First-principles data

ωB97M-V//ωB97X-D3(BJ) gives the vapor-phase ligand metathesis of CuCl with SiH₂I₂ giving CuI and SiH₂ClI (remark: not checked against measurements) a reaction enthalpy at 298 K of -56.5 kJ/mol, a Gibbs energy of reaction at 100 °C and 1 bar of -58.9 kJ/mol, a Gibbs energy of reaction at 200 °C and 1 bar of -59.6 kJ/mol, a Gibbs energy of reaction at 300 °C and 1 bar of -60.4 kJ/mol and a Gibbs energy of reaction at 400 °C and 1 bar of -61.2 kJ/mol.
r2SCAN ΔSCF on r2SCAN+rVV10 geometries gives an S atom (in F3S, which has no bond to the surface; bonded to 3 F) of reacted SF6 (split into F3S (with no bond to the surface) and 3 × F (on Ru)) on (2×2)-O/Ru(0001) (0.25 ML, hcp hollow) (coverage 0.99 × 10¹⁴ cm⁻²) (remark: not checked against measurements; other products may be lower; a charge-transfer final state, so the main line may lie higher) a core-level S 2p3/2 binding-energy shift (relative to S bonded to 6 F in gaseous SF6, after adding the adsorbate-free surface's work function) of -6.39 eV and a final-state (screening) part of the S 2p3/2 shift (relative to S bonded to 6 F in gaseous SF6, after adding the adsorbate-free surface's work function) of -3.31 eV.
RPBE + harmonic transition-state theory on rescaled r2SCAN geometries and vibrations predicts that interstitial O diffusion in rhodium (Rh) [Fm3̄m] (at 1 bar O₂, assuming a dilute solution and no compound formation) (remark: the same calculation in r2SCAN missed its lab check on diffusivities) has a log10 of the permeability in atoms/(m s) (100 °C) of -20.2, a log10 of the permeability in atoms/(m s) (400 °C) of -3.2 and a log10 of the permeability in atoms/(m s) (800 °C) of 4.7.
DFT-r2SCAN predicts that a free-standing (0001) nanofilm (thickness 1.11 nm) of molybdenum phosphide (MoP) [P6̄m2] (7 atomic layers, Mo-terminated on both sides, ordered O adlayer of 5.5 atoms/nm² on the top surface, T = 300 K, transport along [112̄0]) (remark: not checked against measurements) has a ballistic conductance per width (Fermi level shifted by -0.2 eV) of 8.93 G₀/nm, a ballistic conductance per width (Fermi level shifted by -0.1 eV) of 7.83 G₀/nm, a ballistic conductance per width (Fermi level shifted by +0.1 eV) of 5.80 G₀/nm and a ballistic conductance per width (Fermi level shifted by +0.2 eV) of 5.70 G₀/nm.